| crystal | space group | case | method | remark | result | measured |
|---|---|---|---|---|---|---|
| (1 1 0) orthorhombic Ni2Si surface | Pnma | outer planes as cut: Ni/Ni/Ni/Si at depths of 0.0/0.2/0.6/0.8 Å, axes: 5.0 × 3.7 × 7.0 Å | optB88-vdW//rev-vdW-DF2 | not checked against measurements | work function Φ 4.9 eV | Ni2Si (Pnma): work function 4.9 eV |
| C2H5SH* on an otherwise adsorbate-free Co(0001) facet | - | coverage 1.19 per nm², reacted: split into C2H5S (on Co) and H (on Co), 1 S-H bond opened | r2SCAN+rVV10 | this method missed its lab check; other products may be lower | reactive adsorption energy from the gas (negative if exothermic) -2.49 eV | - |